Calculations on a Zn atom (bonded to 3 O; to 4 O without the defect; 1.76 Å from the defect) at an O vacancy (charge 0; the missing O was bonded to 2 In, 1 Ga and 1 Zn; nearest metals Ga at 1.5 Å, Zn at 1.8 Å, In at 2.0 Å, In at 2.5 Å and Zn at 3.3 Å) in a-InGaZnO4 obtained at a quenching rate of 3 K ps⁻¹ with HSE06 on r2SCAN geometries (remark: such values missed their lab check; a learned potential made the glass) yield a C_Q(⁶⁷Zn) of 21.1 MHz.